{"formula": "Mo₂CoNi₃Si₆", "sg": "Pm, #6", "xc": "WC", "remark": "doubtful: it includes the strain energy of another functional's geometry", "energy relative to the composition-weighted average of MoNi₂Si₃ and MoCo₂Si₃ in their R3m forms [meV per atom]": 8.484}